Simulation summary

Formula; Case; Method; Remark; Result
hydroxylated monoclinic ZrO2(-111), with 4.5 bridging OH per nm², carrying the product of O-H* + MoOF4 → O-MoOF3* + HF; reaction MoOF3* + H2 → MoHOF2* + HF, 1.33 nm² cell, gas at 10 Pa; transition-state theory on ωB97M-V//r2SCAN+rVV10; "not checked against measurements; the saddle may be that of another motion"; "log10 of the reverse rate constant in s⁻¹ (250 °C) 10.3; log10 of the reaction probability per collision (250 °C) -14.8"
Cu(111) (clean surface); "reaction [C5H7O2]* + HfCp(OMe)3 → OMe* + [C5H7O2]Hf(C5H5)(OMe)2* (HfCp(OMe)3 = (cyclopentadienyl)trimethoxohafnium) at a full inhibitor layer of acetylacetone (enol) (bound by Hacac → C5H7O2* + ½ H2; 2.7 per nm²), 1.48 nm² cell, gas at 10 Pa"; transition-state theory on r2SCAN+rVV10; "not checked against measurements; a higher saddle may lie on the way; a product has no bond to the surface, and might desorb; an unconfirmed saddle; with estimated vibrations"; log10 of the reverse rate constant in s⁻¹ (250 °C) 1.1
Si(100)-2×1:H, with a single H on every dimer atom; reaction MoO2(acac)2 → MoC10H14O5* + O* (MoO2(acac)2 = bis(acetylacetonato)dioxomolybdenum), 2.36 nm² cell, gas at 10 Pa; transition-state theory on HSE06-D3(BJ)//r2SCAN+rVV10; "r2SCAN+rVV10 missed its lab check on sticking probabilities; other bonds change too"; log10 of the reverse rate constant in s⁻¹ (250 °C) -4.5
clean (100)-oriented TiN surface; "reaction [C4H9S]* + InMe3 → Me* + [C4H9S]InMe2 (InMe3 = trimethylindium) at a full inhibitor layer of butanethiol (bound by BuSH → C4H9S* + ½ H2; 5.6 per nm²), 1.78 nm² cell, gas at 10 Pa"; transition-state theory on r2SCAN+rVV10; "not checked against measurements; from a constrained structure, not a true saddle; in the adsorbed product the ligand only bridges to the surface; other bonds change too; the constraint may raise the top; the reference layer relaxed to a lower form; with estimated vibrations"; log10 of the reverse rate constant in s⁻¹ (250 °C) 8.3